First-principles data

rhombohedral Cd2LaNaS2Te2 [R-3m] | r2SCAN+rVV10 | atomic volume 30.2 Å^3/atom
tetragonal FeMg4Rh5 [P4/mmm] | DFT-r2SCAN | atomic volume 14.4 Å^3/atom
Ca2SnSiO4I2 [P-1] | r2SCAN+rVV10 | atomic volume 21.5 Å^3/atom
orthorhombic MoS2Se2W [Pmc21] | r2SCAN+rVV10 | atomic volume 19.3 Å^3/atom
trigonal CsInO [P3121] | r2SCAN+rVV10 | atomic volume 30.4 Å^3/atom
rhombohedral CuIr3NaSb2Sn2Ta3 [R3m] | DFT-r2SCAN | atomic volume 20.0 Å^3/atom
tetragonal Al12CdNi3Zn2 [P4/mmm] | DFT-r2SCAN | atomic volume 16.6 Å^3/atom
AcGe [Cmcm] | DFT-r2SCAN | atomic volume 30.3 Å^3/atom
rhombohedral CuO3Sc [R3c] | r2SCAN+U | atomic volume 10.4 Å^3/atom
CsReO4 [Pnma] | PBE0 | atomic volume 23.0 Å^3/atom
CIPS (CIPS) [Cc] | r2SCAN+rVV10 | atomic volume 21.1 Å^3/atom
orthorhombic MoSi3Tc4 [Cmcm] | DFT-r2SCAN | atomic volume 13.6 Å^3/atom
triclinic Cl2FGaO3S [P-1] | r2SCAN0 | atomic volume 21.1 Å^3/atom
triclinic Al5CsMg6Te14 [P1] | DFT-r2SCAN | atomic volume 34.4 Å^3/atom
HoRh3O6 [C2/m] | DFT-r2SCAN | atomic volume 12.3 Å^3/atom
orthorhombic SSeSn2 [Pmc21] | r2SCAN+rVV10 | atomic volume 25.9 Å^3/atom
monoclinic Ga2O8V3 [C2/c] | r2SCAN+U | atomic volume 10.8 Å^3/atom
Cd3SiP2S2 [P-4m2] | DFT-r2SCAN | atomic volume 23.2 Å^3/atom
Sr3LaGe4O12 [Im-3m] | DFT-r2SCAN | atomic volume 11.5 Å^3/atom
orthorhombic Cd4SSe3 [Pmn21] | HSEsol | atomic volume 27.1 Å^3/atom
ilmenite-type TiSnO3 [R-3] | MS2 | atomic volume 16.1 Å^3/atom
orthorhombic HfPt4Ta [Amm2] | DFT-r2SCAN | atomic volume 16.6 Å^3/atom
orthorhombic Be9Sb2SiTe8 [Pmm2] | r2SCAN+rVV10 | atomic volume 22.9 Å^3/atom
La4Nb4W5O27 [Cmmm] | DFT-r2SCAN | atomic volume 13.7 Å^3/atom